Within PBEsol, Li4ZnWN4 (No. 59) (temperature: 300) is found to have a κ_lat,c (300 K, BTE, PBEsol) of 6.90 W m⁻¹ K⁻¹. LiYbBi (Pnma) was studied in r2SCAN+rVV10, where its density ρ equals 8.71 g/cm3, its formation energy with respect to competing phases equals -61 meV/atom and its atomisation energy per atom equals 3.03 eV/atom.